Computed values

According to LDA (VWN), NiO (Fm-3m) (-1.5% biaxial strain in the (001) plane) (remark: not the ground state) has a calculated VBM–CBM gap of 0.00 eV. When unstrained NiO (NaCl type, Fm-3m) is measured, the band gap is 4.0 eV (approximate experimental value).
According to PBE+D3(BJ), HfTaSi2O8 (C2/m) has a calculated VBM–CBM gap of 0.00 eV.